DFT results

* the reaction Ru(acac)2(CO)2* → Ru(acac)2(CO)* + CO* on Ru(0001) precovered with 13.2 Al per nm², 1.59 nm² cell, acac: acetylacetonate: harmonic transition-state theory on r2SCAN+rVV10//rev-vdW-DF2 (remark: the same calculation in rev-vdW-DF2 missed its lab check on clean surfaces' barriers; the barrier may be far too high, as the path may not begin at the reactant's lowest pose; the surface itself rearranges; the search may have missed a lower arrangement of the layer; may be too fast, as any rise to the separated fragments isn't counted) common logarithm of the reaction probability per molecule striking the surface from the gas at 300 °C 0.0
* reaction MoHCp(CO)3* → MoCp(CO)3* + H* on Mo(110) precovered with 1.7 (Cp) per nm², cell cross-section 1.75 nm^2: harmonic transition-state theory on r2SCAN+rVV10//rev-vdW-DF2 (remark: the same calculation in rev-vdW-DF2 missed its lab check on clean surfaces' barriers; may be too fast, as any rise to the separated fragments isn't counted) log10(sr) at 300 °C, with sr the reactive sticking coefficient without blocking by the layer 0.0
* the reaction chd* → cyclo[CH2CHCHCHCHCH]* + H* on Rh(111) precovered with 3.0 PF3 per nm², 1.01 nm² cell, chd: 1,3-cyclohexadiene: harmonic transition-state theory on optB88-vdW//rev-vdW-DF2 (remark: the same calculation in rev-vdW-DF2 missed its lab check on clean surfaces' barriers; any barrier to entering the layer is left out; the saddle is mainly another motion than the bond's breaking; may be too fast, as any rise to the separated fragments isn't counted) log10(sr) at 300 °C, with sr the reactive sticking coefficient without blocking by the layer 0.0
* the reaction CH3CH2OH* → CH2CH2OH* + H* on Ir(111) precovered with 2.5 Me-amd per nm², 1.61 nm² cell, Me-amd: N,N'-dimethylacetamidinate: harmonic transition-state theory on rev-vdW-DF2 (remark: this method missed its lab check on clean surfaces' barriers; any barrier to entering the layer is left out) log10(sr) at 300 °C, with sr the reactive sticking coefficient without blocking by the layer -5.8